Computed values

C6H12 (space group P21/c, no. 14), pressurized to 1 GPa
functional: DD-RSH-CAM
computed smallest direct gap: 10.82 eV